Calculated properties

HLE17 run on Mg2Cd2ZnTe5 in Imm2 finished: mh* (harmonic average over directions) = 0.420 m0
SCAN+rVV10 run on La4Pd2Zn3Ag3 in Fmm2 finished: density of electronic states g(E) within roughly 0.4 eV on either side of the Fermi level = 0.649 states/eV per atom
DFT (PBEsol) run on V4C3O in Cmmm finished: atomic volume = 8.8 Å³/atom
DFT (PBEsol) run on GaAlB3N5 in R3m finished: formation enthalpy = -0.89 eV per atom
DFT (PBEsol) run on RbCdP in P63/mmc (remark: without LO-TO splitting) finished: maximum zone-center phonon frequency (no LO-TO splitting) = 273 cm-1
N12 run on ZnInGaTe2Se2 in C2 finished: mh* (harmonic average over directions) = 0.197 m0, G_VRH = 18.74 GPa, aggregate Young's modulus Y (VRH) = 47.12 GPa, maximum zone-centre vibrational frequency of the computational cell = 223.4 cm-1, formation energy referenced to the C2 phases of ZnIn2Te2Se2 and ZnGa2Te2Se2 = 7.057 meV per atom, Poisson's ratio from the Hill-averaged bulk and shear moduli = 0.257
HSE06+D3(BJ) run on Sc3InO4Cl2Br2 in Fmm2 (remark: doubtful) finished: mh* (harmonic average over directions) = 1.531 m0
DFT (PBEsol) run on LuAuOSe in Cmme finished: Debye temperature from elastic constants = 244.8 K
DD-RSH-CAM run on CsIBr2 (cesium dibromoiodate(I)) in P6_3/mmc finished: theoretical minimum vertical band gap = 5.199 eV
GAM run on B3N2P in I-4m2, -2.4% uniaxial strain along [110] finished: atomic volume = 7.6 Å³/atom
DFT (PBEsol) run on IrAlS in Pmn2_1 finished: vt (polycrystal) = 3.049 km s⁻¹, Debye temperature from elastic constants = 401.5 K
HSE06 hybrid DFT run on Cs3KH4 in Cmmm finished: bulk modulus K = 10 GPa